At the r2SCAN meta-GGA level, Y8RhZn2 [C2/m, #12] shows a bulk modulus −V(∂P/∂V) of 53.0 GPa.